Simulation summary

formula & symmetry & system & functional & remark & result \\
\hline
GaAlCl6 & P-31m & - & r2SCAN+rVV10 & - & bulk modulus B 22 GPa \\
Ti-Rh-Ga compound TiRh$_{3}$Ga$_{2}$ & P$\bar{3}$m1, No. 164 & - & DFT-r2SCAN & - & bulk modulus B 213 GPa \\
Mn5GeB2 & I4/mcm & (001) surface, slab: large & RPBE & - & E$_{ads}$ of COOH (RPBE) -0.67 eV; E$_{ads}$ of HCOO (RPBE) -0.83 eV; difference in adsorption energies ΔΔE_ads(COOH − HCOO) at the RPBE level 0.17 eV \\
Ru-Zn compound RuZn$_{3}$ & Pm$\bar{3}$m, No. 221 & - & DFT-r2SCAN & - & theoretical density 9.24 g/cm3; atomisation energy per atom 2.85 eV/atom; DOS(E$_{F}$) 0.331 per eV per atom \\
HfIrSi & Pnma & - & DFT-r2SCAN & - & G-modulus 124 GPa; Young's modulus of elasticity 314 GPa \\
Mg$_{5}$TeSe$_{3}$S & R3m, No. 160 & elements: metals & HSE06+D3 & - & minimum site-exchange energy of two unlike atoms 7.51 eV \\
CdCuAgGeS$_{4}$ & I$\bar{4}$, No. 82 & - & HSE06+D3 & - & theoretical band gap E$_{g}$ 1.94 eV \\
YSc$_{4}$O$_{6}$ (yttrium scandium oxide) & Cmcm, No. 63 & - & DFT-r2SCAN & - & total magnetic moment per atom 0.00 μ_B/atom \\
ScRhTe (scandium rhodium telluride) & P6$_{3}$mc, No. 186 & (21$\bar{3}$0)-oriented surface & DFT-r2SCAN & - & IP 4.19 eV \\
SrY4Si3O13 & P-3 & (0001) surface & DFT-r2SCAN & - & γ$_{surf}$ 0.89 J m-2 \\
Mg$_{7}$Ni$_{4}$V$_{3}$O$_{16}$ (magnesium nickel vanadium oxide) & P2/m, No. 10 & - & DFT-HSE06 & the magnetic order is undecided & maximum local moment m$_{max}$ 1.67 μ_B; volume magnetization μ$_{0M}$ 0.12 T; energy advantage of parallel spin alignment over the best alternative arrangement -69 meV per magnetic atom \\
RaCuO2 & P42/mmc & - & r2SCAN+U & - & theoretical density 8.34 g/cm3; energy relative to the most stable decomposition products 49 meV per atom \\
ZrAl$_{2}$Ge (zirconium aluminum germanide) & I4/mmm, No. 139 & compare: mixture & RPBE against the same mixture relaxed again & - & E$_{RPBE}$(compound) − E$_{RPBE}$(competing-phase mixture) 28 meV per atom \\
Rh2Mo3O12 & Pbcn & - & r2SCAN+U & - & theoretical density 4.14 g/cm3; energy relative to the most stable decomposition products 29 meV per atom \\
SnSr$_{3}$SeS$_{3}$ & Pmn2$_{1}$, No. 31 & - & DFT-r2SCAN & - & atomic volume 27.7 Å³ per atom \\
bismuth oxide iodate & Pca2$_{1}$, No. 29 & - & r2SCAN+D4 & - & theoretical density 7.47 g/cm3; energy relative to the most stable decomposition products -41 meV per atom \\